Simulation summary

formula, symmetry, method, result
MgPbRbCl6, P-31c, r2SCAN+rVV10, V_zz at the Rb nucleus -1.80 ×10²¹ V/m²; electric field gradient asymmetry η at the rubidium nucleus 0.02; magnitude of the Rb quadrupole coupling constant 5.80 MHz; frequency of the uppermost Rb NQR line 2.90 MHz; V_zz at the Pb nucleus 2.66 ×10²¹ V/m²; electric field gradient asymmetry η at the lead nucleus 0.00
InZnCuNb, Pmmm, r2SCAN, V_zz at the Nb nucleus -3.40 ×10²¹ V/m²; electric field gradient asymmetry η at the niobium nucleus 0.24; magnitude of the Nb quadrupole coupling constant 26.3 MHz; frequency of the uppermost Nb NQR line 4.36 MHz; V_zz at the Cu nucleus 4.08 ×10²¹ V/m²; electric field gradient asymmetry η at the copper nucleus 0.21
In2Y5Si2, Cmce, r2SCAN, V_zz at the In nucleus 13.1 ×10²¹ V/m²; electric field gradient asymmetry η at the indium nucleus 0.48; magnitude of the In quadrupole coupling constant 245 MHz; frequency of the uppermost In NQR line 40.1 MHz; V_zz at the Si nucleus 2.49 ×10²¹ V/m²; electric field gradient asymmetry η at the silicon nucleus 0.03
anhydrous carnotite (VUKO6), -, r2SCAN, V_zz at the K nucleus -1.73 ×10²¹ V/m²; electric field gradient asymmetry η at the potassium nucleus 0.71; magnitude of the K quadrupole coupling constant 2.52 MHz; frequency of the uppermost K NQR line 1.36 MHz; V_zz at the U nucleus 90.5 ×10²¹ V/m²; electric field gradient asymmetry η at the uranium nucleus 0.25
VSn2F6, P-3m1, r2SCAN+U, V_zz at the Sn nucleus -19.4 ×10²¹ V/m²; electric field gradient asymmetry η at the tin nucleus 0.00; V_zz at the V nucleus 0.66 ×10²¹ V/m²; electric field gradient asymmetry η at the vanadium nucleus 0.00; magnitude of the V quadrupole coupling constant 0.834 MHz; frequency of the uppermost V NQR line 0.179 MHz
MoHfGaO6, P42nm, r2SCAN+U, V_zz at the Ga nucleus 2.98 ×10²¹ V/m²; electric field gradient asymmetry η at the gallium nucleus 0.86; magnitude of the Ga quadrupole coupling constant 12.3 MHz; frequency of the uppermost Ga NQR line 6.89 MHz; V_zz at the Hf nucleus 20.1 ×10²¹ V/m²; electric field gradient asymmetry η at the hafnium nucleus 0.46
Ce3Rb3GeS8, R-3m, r2SCAN+rVV10, V_zz at the Rb nucleus -5.63 ×10²¹ V/m²; electric field gradient asymmetry η at the rubidium nucleus 0.46; magnitude of the Rb quadrupole coupling constant 18.2 MHz; frequency of the uppermost Rb NQR line 9.40 MHz; V_zz at the Ge nucleus -1.31 ×10²¹ V/m²; electric field gradient asymmetry η at the germanium nucleus 0.00
GaMo6Ge, Pm-3, r2SCAN, V_zz at the Mo nucleus 5.55 ×10²¹ V/m²; electric field gradient asymmetry η at the molybdenum nucleus 0.59; magnitude of the Mo quadrupole coupling constant 2.95 MHz; frequency of the uppermost Mo NQR line 0.836 MHz; V_zz at the Ga nucleus 0.00 ×10²¹ V/m²; V_zz at the Ge nucleus 0.00 ×10²¹ V/m²
Zn4RhNi5, P4/mmm, r2SCAN, V_zz at the Rh nucleus -1.65 ×10²¹ V/m²; electric field gradient asymmetry η at the rhodium nucleus 0.00
FeBaSi4O10, P4/nmm, r2SCAN+U, V_zz at the Si nucleus -3.25 ×10²¹ V/m²; electric field gradient asymmetry η at the silicon nucleus 0.13
ordered Ba0.5Ca0.5CuGa, P-3m1, r2SCAN, V_zz at the Ga nucleus 9.45 ×10²¹ V/m²; electric field gradient asymmetry η at the gallium nucleus 0.00; magnitude of the Ga quadrupole coupling constant 39.1 MHz; frequency of the uppermost Ga NQR line 19.5 MHz
V4SrO10, P-1, r2SCAN+U, V_zz at the Sr nucleus -4.60 ×10²¹ V/m²; electric field gradient asymmetry η at the strontium nucleus 0.42; magnitude of the Sr quadrupole coupling constant 33.9 MHz; frequency of the uppermost Sr NQR line 5.57 MHz
beta-CrPO4, -, r2SCAN+U, V_zz at the Cr nucleus -6.48 ×10²¹ V/m²; electric field gradient asymmetry η at the chromium nucleus 0.11; magnitude of the Cr quadrupole coupling constant 23.5 MHz; frequency of the uppermost Cr NQR line 11.8 MHz; V_zz at the P nucleus -2.25 ×10²¹ V/m²; electric field gradient asymmetry η at the phosphorus nucleus 0.69
Sn4Ti6Pa, R-3m, r2SCAN, V_zz at the Ti nucleus -2.81 ×10²¹ V/m²; electric field gradient asymmetry η at the titanium nucleus 0.21; magnitude of the Ti quadrupole coupling constant 16.8 MHz; frequency of the uppermost Ti NQR line 3.58 MHz
InAuPtPd, Pmmm, r2SCAN, V_zz at the Pd nucleus -6.81 ×10²¹ V/m²; electric field gradient asymmetry η at the palladium nucleus 0.36; magnitude of the Pd quadrupole coupling constant 109 MHz; frequency of the uppermost Pd NQR line 31.8 MHz; V_zz at the In nucleus 3.62 ×10²¹ V/m²; electric field gradient asymmetry η at the indium nucleus 0.74
SnNa2TeO6, P-31c, r2SCAN, V_zz at the Na nucleus 0.50 ×10²¹ V/m²; electric field gradient asymmetry η at the sodium nucleus 0.00; magnitude of the Na quadrupole coupling constant 1.26 MHz; frequency of the uppermost Na NQR line 0.629 MHz; V_zz at the Sn nucleus 4.85 ×10²¹ V/m²; electric field gradient asymmetry η at the tin nucleus 0.00
InCdPbBr5, C2/c, r2SCAN+rVV10, V_zz at the Pb nucleus -13.4 ×10²¹ V/m²; electric field gradient asymmetry η at the lead nucleus 0.07; V_zz at the Cd nucleus -4.07 ×10²¹ V/m²; electric field gradient asymmetry η at the cadmium nucleus 0.16; V_zz at the In nucleus 6.72 ×10²¹ V/m²; electric field gradient asymmetry η at the indium nucleus 0.31
FeNiRh, Imm2, r2SCAN, V_zz at the Rh nucleus 3.11 ×10²¹ V/m²; electric field gradient asymmetry η at the rhodium nucleus 0.80
KTlIn2Br4, P2/m, r2SCAN+rVV10, V_zz at the K nucleus -0.05 ×10²¹ V/m²; electric field gradient asymmetry η at the potassium nucleus 0.97; magnitude of the K quadrupole coupling constant 0.073 MHz; frequency of the uppermost K NQR line 0.042 MHz; V_zz at the Tl nucleus -0.67 ×10²¹ V/m²; electric field gradient asymmetry η at the thallium nucleus 0.07
SnThK2S4, P2/m, r2SCAN+rVV10, V_zz at the Th nucleus 20.3 ×10²¹ V/m²; electric field gradient asymmetry η at the thorium nucleus 0.70; magnitude of the Th quadrupole coupling constant 1528 MHz; frequency of the uppermost Th NQR line 425 MHz; V_zz at the Sn nucleus 2.63 ×10²¹ V/m²; electric field gradient asymmetry η at the tin nucleus 0.30
AgSr4N, P21/c, r2SCAN, V_zz at the Ag nucleus -5.63 ×10²¹ V/m²; electric field gradient asymmetry η at the silver nucleus 0.69; V_zz at the N nucleus -0.71 ×10²¹ V/m²; electric field gradient asymmetry η at the nitrogen nucleus 0.96; magnitude of the N quadrupole coupling constant 0.349 MHz; frequency of the uppermost N NQR line 0.345 MHz
La2PS, P4/mmm, r2SCAN+rVV10, V_zz at the P nucleus 0.32 ×10²¹ V/m²; electric field gradient asymmetry η at the phosphorus nucleus 0.00; V_zz at the S nucleus -0.75 ×10²¹ V/m²; electric field gradient asymmetry η at the sulfur nucleus 0.00; magnitude of the S quadrupole coupling constant 1.26 MHz; frequency of the uppermost S NQR line 0.631 MHz
BeIBr, Ima2, r2SCAN+rVV10, V_zz at the Be nucleus 0.04 ×10²¹ V/m²; electric field gradient asymmetry η at the beryllium nucleus 0.39; magnitude of the Be quadrupole coupling constant 0.051 MHz; frequency of the uppermost Be NQR line 0.026 MHz; V_zz at the I nucleus -34.9 ×10²¹ V/m²; electric field gradient asymmetry η at the iodine nucleus 0.34
RaMnCO3F2, P63/m, r2SCAN+U, V_zz at the Ra nucleus 6.72 ×10²¹ V/m²; electric field gradient asymmetry η at the radium nucleus 0.00; V_zz at the Mn nucleus -4.16 ×10²¹ V/m²; electric field gradient asymmetry η at the manganese nucleus 0.00; magnitude of the Mn quadrupole coupling constant 33.2 MHz; frequency of the uppermost Mn NQR line 9.97 MHz